Simulation summary

Within r2SCAN, O4 Ti1 W1 [No. 113] is found to have a mean atomic volume of 11 A^3/atom.